DFT results

formula, symmetry, system, functional, ionization energy [eV]
Cs2N3Br, P4/mbm, "(100) slab, 6.3-Å-thick slab", DFT-PBEsol, 5.17
ordered Sn0.5Ge0.5Se2, -, ultrathin sheet, EV93, 5.56
SnGeSe2, P21/m, "sheet, 1 layer", DFT-r2SCAN, 4.74
Y2Ti2O5S2, I4/mmm, "(101) slab, 11.1-Å-thick slab", r2SCAN+rVV10, 5.00